Within GGA-PBEsol, SrPbWMoO8 (space group I-4) is found to have a conduction-band effective mass of 1.45 m_e.